Computed values

crystal  space group  theory  shear modulus [GPa]  Young's modulus [GPa]
rhombohedral CaF6Ni  R-3  r²SCAN  22  58
orthorhombic CrMnO4  Cmmm  PBE  113  290
orthorhombic Al2B6Lu  Pmma  PBE  130  315
monoclinic B12Cl2O17  C2  r2SCAN+rVV10  26.9  66.8
tetragonal ordered Mg0.25Zn0.75Pt  P4/mmm  r²SCAN  71  188
LaPtCuGe2  P4/nmm  PBE  43.1  114
monoclinic Ge2K2O8Te  C2/m  r2SCAN+rVV10  43  110
Nd4Sb3  I-43d  r2SCAN+rVV10  33  85